{"formula": "NaAlS2", "sg": "C2/c", "xc": "r²SCAN", "remark": "doubtful", "direction-averaged hole mass mh (harmonic mean) [mₑ]": 1.718}
{"formula": "HfTi4MoN6", "sg": "P4/mmm", "xc": "r2SCAN+SOC", "remark": "doubtful: it includes the strain energy of another functional's geometry", "ΔHf [eV atom⁻¹]": -1.62}
{"formula": "paramontroseite VO2", "case": "[001], [100] shear strain component = +5.4%", "xc": "PET-OMat-S (machine-learned potential)", "remark": "doubtful: it relaxed to a cell whose proportions differ from the given one's by over 8%", "lowest optical phonon frequency at Γ (imaginary shown as negative) [cm⁻¹]": 72.24}
{"formula": "KBa2PO", "sg": "P4/mmm", "xc": "mTASK", "calculated smallest valence-to-conduction band gap at the same k-point [eV]": 1.913}
{"formula": "V2Pd2C", "sg": "R-3m", "xc": "rMS-RPBEl", "DOS within ~0.2 eV of EF [states/eV per atom]": 1.001}
{"formula": "ScZn2Al3", "sg": "P6/mmm", "xc": "HSE03", "calculated energy gap [eV]": 0.00}
{"formula": "PtBiS", "sg": "P213", "xc": "PET-OMAD-S (machine-learned potential)", "remark": "without LO-TO splitting", "maximum zone-center phonon frequency (no LO-TO splitting) [cm⁻¹]": 267}
{"formula": "TiVCSi", "sg": "Pmm2", "xc": "r2SCAN+SOC", "remark": "doubtful: it includes the strain energy of another functional's geometry", "ΔHf [eV atom⁻¹]": -0.33}